{"formula": "tetragonal Ga4CuY5 (110)", "sg": "P4/mmm, no. 123", "case": "4.9 Å slab", "xc": "HSE", "calculated VBM–CBM gap [eV]": 0.00}
{"formula": "SrO", "case": "(10-11)-oriented slab, roughly 15 Å in thickness, outermost O sites occupied by Se", "xc": "HSE", "calculated VBM–CBM gap [eV]": 1.73}
{"formula": "rhombohedral Zr3ON", "sg": "R3c, no. 161", "xc": "WC", "calculated VBM–CBM gap [eV]": 0.00}
{"formula": "cubic Al2NiRh (110)", "sg": "Fm-3m, no. 225", "case": "12.4 Å slab", "xc": "HSE", "calculated VBM–CBM gap [eV]": 0.00}
{"formula": "rhombohedral ordered Cd0.8Zn0.2Se0.2Te0.8 (11-20)", "sg": "R3m, no. 160", "case": "8.9 Å slab", "xc": "vdW-DF3-opt2", "calculated VBM–CBM gap [eV]": 1.27}
{"formula": "orthorhombic RhCo3Mg4Si2", "sg": "Amm2, no. 38", "xc": "HSE", "calculated VBM–CBM gap [eV]": 0.00}
{"formula": "cubic GaFe2Mn (110)", "sg": "Fm-3m, no. 225", "case": "6.0 Å slab", "xc": "PBEsol+DMFT", "remark": "not the ground state", "calculated VBM–CBM gap [eV]": 0.00}
{"formula": "Ti3ZnN", "sg": "P63/mmc", "case": "(10-10) surface, 9.8 Å film", "xc": "LDA", "calculated VBM–CBM gap [eV]": 0.00}
{"formula": "Ta2Ni3", "sg": "P4/nmm", "case": "(100) surface, 6.3 Å film", "xc": "HSEsol", "calculated VBM–CBM gap [eV]": 0.00}
{"formula": "monoclinic Hf2Sc3N4 (001)", "sg": "C2/m, no. 12", "case": "6.7 Å slab", "xc": "HISS", "calculated VBM–CBM gap [eV]": 0.00}
{"formula": "PdNi5", "sg": "P-3m1", "case": "(10-10) surface, 8.8 Å film", "xc": "MVS", "calculated VBM–CBM gap [eV]": 0.00}
{"formula": "MgZnIn2As2Se2", "sg": "Pm", "xc": "LDA", "calculated VBM–CBM gap [eV]": 0.31}
{"formula": "Ca2MgTeS2", "sg": "Immm", "xc": "HSE", "calculated VBM–CBM gap [eV]": 2.58}
{"formula": "rhombohedral AuPd3Sb8 (0001)", "sg": "R-3, no. 148", "case": "11.3 Å slab", "xc": "mBEEF", "calculated VBM–CBM gap [eV]": 0.00}
{"formula": "marrite (PbAgAsS3)", "case": "(001) facet, 3.6 Å slab", "xc": "GGA-PBEsol", "calculated VBM–CBM gap [eV]": 1.37}
{"formula": "orthorhombic CuCo7 (100)", "sg": "Imm2, no. 44", "case": "6.1 Å slab", "xc": "LDA", "calculated VBM–CBM gap [eV]": 0.00}
{"formula": "In2ZrI6", "sg": "R-3", "case": "sheet, 3 layers", "xc": "HISS", "calculated VBM–CBM gap [eV]": 2.19}
{"formula": "monoclinic GaLa3O", "sg": "C2/m, no. 12", "xc": "r²SCAN+D3(BJ)-ATM", "calculated VBM–CBM gap [eV]": 0.00}
{"formula": "monoclinic HgPb2S3 (010)", "sg": "C2/m, no. 12", "case": "14.8 Å slab", "xc": "HSE", "calculated VBM–CBM gap [eV]": 1.41}
{"formula": "CrMnIrSi", "case": "(110) film, about 8 Å thick, with Ti for the outermost Cr", "xc": "PBEsol+DMFT", "calculated VBM–CBM gap [eV]": 0.00}
{"formula": "Mn4ZnGaC2", "sg": "P-6m2", "case": "(11-20) surface, 5.7 Å film", "xc": "GGA-PBEsol", "calculated VBM–CBM gap [eV]": 0.00}
{"formula": "tetragonal In2CuAu6 (100)", "sg": "P4_2/mnm, no. 136", "case": "8.8 Å slab", "xc": "HSE", "calculated VBM–CBM gap [eV]": 0.00}
{"formula": "monoclinic ordered In0.25Ga0.75As0.25Sb0.75 (010)", "sg": "Cm, no. 8", "case": "5.5 Å slab", "xc": "HSE", "calculated VBM–CBM gap [eV]": 0.00}
{"formula": "monoclinic WYN3 (001)", "sg": "C2/c, no. 15", "case": "11.6 Å slab", "xc": "GGA-PBEsol", "calculated VBM–CBM gap [eV]": 1.64}